Calculated properties

When C adatom on Ru(0001) precovered with 5.9 N atoms per nm² (1.02 nm² cell) is calculated with rev-vdW-DF2, the net Bader charge on the adsorbate is -0.54 e, the work function change on adsorption is 0.11 eV and the highest harmonic wavenumber of the adsorbate is 628 cm-1.
We ran rev-vdW-DF2 on CH₃CH₂OH* on CH₂CHCHCH₂-precovered Mo(110), 1.8 CH₂CHCHCH₂ nm⁻² (1.12 nm² cell) and found that its net Bader charge on the adsorbate is -0.06 e, its work function change on adsorption is -0.56 eV and its highest harmonic wavenumber of the adsorbate is 3028 cm-1.
We ran r2SCAN+rVV10 on RuCpEt(CO)2 adsorbed on α-cristobalite SiO2(101) with 4.9 single silanols per nm² (coverage 0.61 per nm², intact) and found that its net Bader charge on the adsorbate is 0.06 e and its vacuum level shift on adsorption is -0.49 eV.